{"formula": "amorphous SiO2 surface with 4.1 OH groups per nm²", "case": "band of the rock of CH3 bonded to Si (mixed with the antisymmetric Si-C stretch of CH3 bonded to Si; the 3rd highest in wavenumber of 3 such; one mode per cell) at the reacting site after the step O-H* + SiMe3(NMe2) → O-SiMe2(NMe2)* + CH4, 1.5 nm² cell", "xc": "rev-vdW-DF2", "remark": "such values missed their lab check in r2SCAN+rVV10; one small patch, and a learned potential made the glass; the product may have lower forms", "harmonic wavenumber [cm-1]": 674}